Calculated properties

In2Al2N3As [Pm], (001) in-plane biaxial strain of -2%; r2SCAN (remark: without LO-TO splitting); highest phonon wavenumber at q = 0 (without LO–TO splitting): 669 cm⁻¹
TiRhNiCu [Pmmm]; HSE06; calculated band gap: 0.00 eV
Ag2Zn2AlGaTe6 [P1]; r²SCAN+D4; calculated band gap: 0.72 eV
LaScP2 [R-3m]; HSE06 (remark: doubtful: it includes the strain energy of another functional's geometry); formation energy: -1.68 eV/atom
Ba3Sr2CaF6 [C2/m]; PBEsol; formation energy: -2.89 eV/atom
rock-salt InP; HSE06; electronic density of states near the Fermi level (within about 0.2 eV): 0.444 states/eV per atom; mean magnitude of the group velocity on the Fermi surface: 7.549 10⁵ m/s
CuTaO3 [R-3c]; r2SCAN; average electron effective mass: 0.60 m₀
GaAl4P5 [I-4m2]; r2SCAN; unit cell dimension a: 3.873 Å; length of lattice vector c: 27.34 Å; density ρ: 2.693 g/cm³; nearest-neighbor distance averaged over all atoms: 2.370 Å
Ba2RuAlO6 [Fm-3m], strained +4.5% in shear between [110] and [001]; r2SCAN (remark: not the ground state); magnetic moment: 0.30 μB/atom
Mg2Cd4SeSTe4 [Cm]; revTPSS (remark: doubtful: it includes the strain energy of another functional's geometry); mixing enthalpy with respect to P3m1 MgCd2STe2 and P3m1 MgCd2SeTe2: -0.760 meV/atom
HfSnTe4 [C2/m]; r²SCAN+D3(BJ); volume: 32.0 Å^3/atom
Pd4AuIn [C2/m]; PBEsol; volume: 15.7 Å^3/atom